Calculated properties

We ran r2SCAN-D4//ωB97X-D3(BJ) on gaseous CBrI (name: bromoiodomethylene) and found that its E(triplet) − E(singlet) is 0.29 eV.
We ran PBE0-D3(BJ)//ωB97X-D3(BJ) on gaseous IrOF4⁺ (singlet, cation of: tetrafluorooxoiridium) and found that its E(triplet) − E(singlet) is 0.42 eV.
When gaseous TaS2⁻ (singlet, anion of: tantalum disulfide) is calculated with B2GP-PLYP-D3(BJ)//ωB97X-D3(BJ), the E(triplet) − E(singlet) is 0.21 eV.
When gaseous RuOCl3⁻ (singlet, anion of: trichlorooxoruthenium) is calculated with B2GP-PLYP-D3(BJ)//ωB97X-D3(BJ), the E(triplet) − E(singlet) is 0.53 eV.
We ran PBE0-D3(BJ)//ωB97X-D3(BJ) on gaseous TiHCl2⁺ (singlet, cation of: dichlorohydridotitanium) (remark: a ground state's spin is unsure) and found that its E(triplet) − E(singlet) is 0.22 eV.
We ran PBE0-D3(BJ)//ωB97X-D3(BJ) on gaseous Ru(allyl)(CO)⁺ (singlet, cation of: (allyl)(carbonyl)ruthenium) and found that its E(triplet) − E(singlet) is 0.29 eV.
When gaseous IrO2F (name: fluorodioxoiridium) is calculated with PBE0-D3(BJ)//ωB97X-D3(BJ), the E(triplet) − E(singlet) is 0.22 eV.
We ran PBE0-D3(BJ)//ωB97X-D3(BJ) on gaseous Ta(NH2)3 (name: triamidotantalum) and found that its E(triplet) − E(singlet) is 0.08 eV.